DFT results

Formula & Symmetry & Case & Method & Frequency at 50% cumulative lattice thermal conductivity for 100 nm grains [1/cm] & Frequency at 90% cumulative lattice thermal conductivity for 100 nm grains [1/cm] \\
\hline
monoclinic barium magnesium disilicate & - & at 600 K & r2SCAN & 63 & 486 \\
Co2Te3O8 & C2/c & at 600 K & r²SCAN+U & 48 & 325 \\
La1 O6 Rh1 Te1 & No. 163 & at 600 K & r2SCAN & 81 & 294 \\
ordered BaSe$_{0.2}$S$_{0.8}$ & No. 71 & at 600 K & r²SCAN+rVV10 & 51 & 101 \\
Ba1 Ge1 O4 Pb1 & No. 19 & at 600 K & r2SCAN & 32 & 202 \\
Ba1 Ca1 Cr1 F7 & No. 13 & at 300 K & r²SCAN+U & 51 & 250 \\
magnesium chromate & No. 63 & at 300 K & r2SCAN & 115 & 253 \\
cadmium chromium selenide spinel & - & at 300 K & r2SCAN & 54 & 133 \\